S substituting for O (5-fold site) in Sr2MgTeO6 (C2/m) (1 in 24) was studied in r2SCAN+rVV10 (remark: doubtful: it includes the strain energy of another functional's geometry), where its substitution energy equals 4.2 eV. A substitutional Sn impurity at the In site (Sn_In) in La₂Pd₄InAl (P3̄m1) (site fraction 1/4) was studied in rSCAN (remark: doubtful: it includes the strain energy of another functional's geometry), where its substitution energy equals -0.1 eV.